Calculated properties

- rhombohedral Ba2 Bi1 O6 Ta1 (space group R-3), neutral Bi-on-Ta antisite defect (BiTa), pure-element reservoirs, 40-atom supercell: PBEsol defect formation energy 7.13 eV
- MgZn7O8 (space group C2), neutral O vacancy (site 1 of 4), 32-atom cell, from the pure elements: SevenNet-l3i5 (machine-learned potential) defect formation energy 3.97 eV
- Zr5AlSn2 (space group C2/c), neutral Zr-on-Sn antisite, 32-atom cell, from the pure elements: optB88-vdW (remark: doubtful: it includes the strain energy of another functional's geometry) defect formation energy 2.06 eV
- WC-type ZrSe, neutral Se-on-Zr antisite defect (SeZr), 54-atom cell, Se-rich growth conditions: PBEsol defect formation energy 1.29 eV
- hexagonal Ca3 In1 N3 (space group P63/m), neutral H in an interstitial position (H_i), pure-element reservoirs, 28-atom supercell: PBEsol+D3(BJ) (remark: doubtful: it includes the strain energy of another functional's geometry) defect formation energy -0.46 eV
- tetragonal La2 Mg1 Ni4 Sb3 (space group P-4m2), neutral La monovacancy (VLa), pure-element reservoirs, 30-atom supercell: HSE06 (remark: doubtful: it includes the strain energy of another functional's geometry) defect formation energy 4.27 eV
- monoclinic Cu1 Sb5 Ti10 (space group C2), neutral H in an interstitial position (H_i), pure-element reservoirs, 32-atom supercell: HSE06 (remark: doubtful: it includes the strain energy of another functional's geometry) defect formation energy -0.41 eV
- rhombohedral Bi1 K1 Se2 (space group R3m), neutral Se monovacancy (VSe) (site 1 of 2), pure-element reservoirs, 28-atom supercell: vdW-DF-cx (remark: doubtful: it includes the strain energy of another functional's geometry) defect formation energy 2.21 eV
- tetragonal In3 Pd12 Sb1 (space group P4/mmm), neutral H in an interstitial position (H_i), pure-element reservoirs, 32-atom supercell: HSE06 (remark: doubtful: it includes the strain energy of another functional's geometry) defect formation energy -0.48 eV
- Sc4ZrCu (space group P4/mmm), neutral N interstitial, 24-atom cell, from the pure elements: r2SCAN+rVV10 defect formation energy -4.32 eV
- tetragonal Co5 Nb4 Sb5 (space group I-4), neutral Co monovacancy (VCo) (7-fold site), pure-element reservoirs, 28-atom supercell: HSE06 (remark: doubtful: it includes the strain energy of another functional's geometry) defect formation energy 2.07 eV
- hexagonal Ba3 Ga2 In3 (space group P63/mmc), neutral In-on-Ga antisite defect (InGa), pure-element reservoirs, 32-atom supercell: vdW-DF (remark: doubtful: it includes the strain energy of another functional's geometry) defect formation energy 0.17 eV
- tetragonal Al4 Ca2 Pd1 Pt3 (space group P-4m2), neutral Pt monovacancy (VPt) (4-fold site), pure-element reservoirs, 40-atom supercell: AM05 (remark: doubtful: it includes the strain energy of another functional's geometry) defect formation energy 2.19 eV
- rhombohedral S2 Sc4 Se1 (space group R-3m), neutral Sc monovacancy (VSc) (3-fold site), pure-element reservoirs, 28-atom supercell: PBEsol defect formation energy 2.34 eV
- Ba5Sb3 (space group P63/mcm), neutral Sb interstitial, 32-atom cell, Sb-rich: r2SCAN defect formation energy -1.80 eV
- monoclinic Ni1 Pt2 Y3 (space group P21/m), neutral Pt monovacancy (VPt) (next to 2 Ni and 7 Y), pure-element reservoirs, 24-atom supercell: PBEsol defect formation energy 2.87 eV
- monoclinic Cd1 Se1 Te7 Zn7 (space group Pm), neutral Zn-on-Te antisite defect (ZnTe) (site 6 of 7), pure-element reservoirs, 32-atom supercell: r2SCAN defect formation energy 3.18 eV
- Ba2ZrTiO6 (space group P4mm), neutral O vacancy (next to 1 Ti and 1 Zr), 30-atom cell, from the pure elements: MACE-MPA-0 (machine-learned potential) defect formation energy 5.49 eV
- Zr6RuIn (space group R-3), neutral In interstitial, 32-atom cell, from the pure elements: HSE06 (remark: doubtful: it includes the strain energy of another functional's geometry) defect formation energy 1.49 eV
- orthorhombic Fe1 O4 Sn1 Zn1 (space group Imma), neutral Ar in an interstitial position (Ar_i), pure-element reservoirs, 28-atom supercell: PBEsol defect formation energy 5.64 eV
- rhombohedral Ca3 La1 Te8 Y3 (space group R-3m), neutral Ca monovacancy (VCa), pure-element reservoirs, 30-atom supercell: PBEsol defect formation energy 2.04 eV
- trigonal Cu4 Ge2 Ti3 (space group P31m), neutral Ge-on-Cu antisite defect (GeCu) (12-fold site), pure-element reservoirs, 27-atom supercell: BEEF-vdW (remark: doubtful: it includes the strain energy of another functional's geometry) defect formation energy 0.38 eV
- rhombohedral Cu3 Si2 (space group R-3m), neutral Si-on-Cu antisite defect (SiCu) (next to 6 Cu and 6 Si), 35-atom cell, Si-rich growth conditions: HSE06 (remark: doubtful: it includes the strain energy of another functional's geometry) defect formation energy 1.39 eV
- orthorhombic Al3 Ga1 In4 Sb8 (space group Fmm2), neutral In-on-Al antisite defect (InAl) (site 1 of 2), pure-element reservoirs, 32-atom supercell: r2SCAN defect formation energy 0.03 eV
- orthorhombic Al2 Ga2 P3 Sb1 (space group Amm2), neutral P monovacancy (VP) (site 2 of 2), pure-element reservoirs, 32-atom supercell: r2SCAN defect formation energy 4.16 eV
- monoclinic Cd2 S1 Te3 Zn2 (space group Pm), neutral Te-on-S antisite defect (TeS), pure-element reservoirs, 32-atom supercell: HSE06 (remark: doubtful: it includes the strain energy of another functional's geometry) defect formation energy 0.57 eV
- trigonal Ag3 C6 Co1 N6 (space group P-31m), neutral N-on-C antisite defect (NC), pure-element reservoirs, 32-atom supercell: LDA (remark: doubtful: it includes the strain energy of another functional's geometry) defect formation energy 0.32 eV
- monoclinic Au1 Cu4 (space group C2/m), neutral Au-on-Cu antisite defect (AuCu), 30-atom cell, Au-rich growth conditions: PBEsol (remark: doubtful: it relaxed to a cell whose proportions differ from the given one's by over 8%) defect formation energy 0.09 eV
- tetragonal Ga2 Nb1 V2 (space group P4/mbm), neutral Nb-on-vanadium antisite defect (Nb_V), pure-element reservoirs, 30-atom supercell: HSE06 (remark: doubtful: it includes the strain energy of another functional's geometry) defect formation energy -0.36 eV
- orthorhombic Ca1 P1 Pt1 (space group Pmc21), neutral P monovacancy (VP) (site 2 of 2), pure-element reservoirs, 24-atom supercell: r2SCAN+D3(BJ) (remark: doubtful) defect formation energy 3.32 eV
- ScPtGa (space group P-6m2), neutral Ga-on-Pt antisite, 36-atom cell, from the pure elements: HSE06 (remark: doubtful: it includes the strain energy of another functional's geometry) defect formation energy 0.92 eV
- tetragonal Nb1 Pt9 Zn2 (space group P4/mmm), neutral Pt monovacancy (VPt) (site 3 of 4), pure-element reservoirs, 24-atom supercell: HSE06 (remark: doubtful: it includes the strain energy of another functional's geometry) defect formation energy 1.98 eV